LAK on r2SCAN geometries gives an O atom (bonded to 1 In, 1 Ga and 1 Zn at 1.83 to 2.07 Å) in amorphous InGaZnO4 (defect-free, quenched sample 4) (remark: such values missed their lab check; a learned potential made the glass) a ¹⁷O QCC (C_Q) of 4.31 MHz. vdW-DF2 gives Al(111) with adsorbed HF and no other surface species or termination layer (coverage 0.91 per nm², intact) (remark: the same calculation in r2SCAN+rVV10 missed its lab check) an adsorption energy, negative when adsorption is favourable of -0.16 eV. RPBE on r2SCAN+rVV10 geometries gives single Hf adatom on a free-standing h-BN monolayer containing a single N vacancy (remark: not checked against measurements; a trap on the path costs more to leave; from below, a trap on the path costs more to leave; the highest hop lies on one face, not in the crossing; leaving the opening costs more) an activation energy for passing through the sheet from above, starting from the landing site of 1.80 eV and an out-of-plane diffusion barrier across the sheet from the bottom side, from the landing site of 1.80 eV. harmonic transition-state theory on rev-vdW-DF2 gives the decomposition of adsorbed SiI2N(C(CH3)(NCH(CH3)2))(CH(CH3)2) to adsorbed SiIN(C(CH3)(NCH(CH3)2))(CH(CH3)2) and an adsorbed iodine atom on the Ni/Si-terminated (111) surface of NiSi (remark: this method missed its lab check on barriers; the saddle has no imaginary mode on a rigid slab; close to its periodic image, so may depend on the cell's size) a 200 °C forward rate constant, log10(k/s⁻¹) of 11.5, a 300 °C forward rate constant, log10(k/s⁻¹) of 11.7 and a 400 °C forward rate constant, log10(k/s⁻¹) of 11.8. r2SCAN-D4//ωB97X-D3(BJ) predicts that the gas-phase dissociation Ru(CO)4(NMe3) → Ru(CO)4 + NMe3 (remark: not checked against measurements) has a D_0 of 1.11 eV. ωB97M-V//ωB97X-D3(BJ) predicts that the gas-phase dissociation ZrEtCl → ZrCl + C2H5 (remark: not checked against measurements; a ground state's spin is unsure) has a D_0 of 2.96 eV. r2SCAN + transition-state theory with r2SCAN vibrations gives PtAl2 (Fm-3m) (stoichiometric crystal) (remark: this method missed its lab check on diffusion in compounds; a lower path may exist) a local Arrhenius slope at 300 °C, as an activation energy, of the net-transport (not tracer) diffusivity of Al of 1.92 eV, a log₁₀ of the Al diffusivity for net mass transport (not the tracer diffusivity) in cm²/s at 100 °C of -27.3, a log₁₀ of the Al diffusivity for net mass transport (not the tracer diffusivity) in cm²/s at 300 °C of -18.3, a log₁₀ of the Al diffusivity for net mass transport (not the tracer diffusivity) in cm²/s at 400 °C of -15.8, a pre-exponential factor of the net-transport (not tracer) diffusion coefficient of Al of 0.04 cm²/s and an activation volume for net-transport (non-tracer) diffusion of Al of -0.50 atomic volumes. r²SCAN predicts that nitrogen incorporated in place of oxygen in an amorphous In-Zn-O network (In-to-Zn ratio of 1 to 1) (at an O site originally bonded to Zn at 1.97 Å, In at 2.17 Å, In at 2.17 Å, In at 2.22 Å, Fermi level at the conduction band minimum, against ½N2 and ½O2) (remark: a learned potential made the glass; not checked against measurements, and a related check on crystals missed; one site in one model; in a larger cell the conduction band may take its electrons) has an E^f (q = +1) of 5.47 eV.